At the HSE06 hybrid DFT level, oxygen vacancy near the interface of (0001)-oriented Al0.25Ga0.75N with Al2O3 (interface 2 between Al0.25Ga0.75N (N face, (000-1)) and amorphous Al2O3, 1.7 Å into the Al2O3, 3 Al nearest neighbours) (remark: one site in one model; a metastable level; a lower structure may be missing; this method missed its lab check; includes rebonding) shows a vertical level above valence band of Al0.25Ga0.75N (charge +2 to +1) of 4.01 eV, a relaxation energy after the vertical transition (charge +2 to +1) of 1.06 eV, a vertical level above valence band of Al0.25Ga0.75N (charge +1 to +2) of 0.82 eV, a relaxation energy after the vertical transition (charge +1 to +2) of 2.13 eV and a mass-weighted displacement ΔQ between the charge states (+2/+1) of 6.9 amu^½ Å. At the HSE06 hybrid DFT level, an N vacancy near the interface of Si3N4 on polar Al0.25Ga0.75N surfaces (interface 2 between Al0.25Ga0.75N (N face, (000-1)) and amorphous Si3N4, 3.7 Å into the Si3N4, 3 Si nearest neighbours) (remark: one site in one model; includes a wider rearrangement of the stack; the carrier is trapped on other atoms nearby; not converged with the cell's size; this method missed its lab check; includes rebonding) shows a vertical level above valence band of Al0.25Ga0.75N (charge 0 to -1) of 3.22 eV, a relaxation energy after the vertical transition (charge 0 to -1) of 1.28 eV and a mass-weighted displacement ΔQ between the charge states (0/-1) of 3.2 amu^½ Å.